{"compound": "Al₂NP", "space_group": "R3m", "system": "neutral Nᵢ center, 28-atom simulation cell, with respect to the elemental phases", "method": "PET-OMat-S (machine-learned potential)", "E_form [eV]": 1.32}
{"compound": "ordered CuGa₀.₅Al₀.₅Se₂", "space_group": "I4̄", "system": "neutral Va_{Cu} center (site 2 of 2), 40-atom simulation cell, with respect to the elemental phases", "method": "DFT (PBEsol)", "E_form [eV]": 0.38}
{"compound": "B2 MnHg", "system": "neutral Va_{Mn} center, Hg-rich limit, 32-atom supercell", "method": "DFT (PBE)", "E_form [eV]": 0.24}
{"compound": "R8 Ge", "system": "neutral Geᵢ center, 32-atom simulation cell, with respect to the elemental phases", "method": "DFT (r2SCAN)", "remark": "doubtful: it includes the strain energy of another functional's geometry", "E_form [eV]": 3.16}